ordered In0.5Ga0.5Te [No. 23] was studied in GGA-PBEsol (remark: doubtful: the cell and its end members may not have kept one structure), where its E_mix (ref. InTe and GaTe, both I4/mcm) equals 8.589 meV per atom.